DFT results

PET-OMat-S (machine-learned potential) gives ordered AlP0.6As0.4 [Cm] a shear modulus (Hill average) of 43.56 GPa, a Young's modulus (Hill average) of 109.7 GPa, a Poisson's ratio (Hill average) of 0.259, a Vickers hardness (empirical estimate) of 6.577 GPa, a longitudinal speed of sound in a polycrystal of 6.835 km/s and a transverse speed of sound in a polycrystal of 3.899 km/s.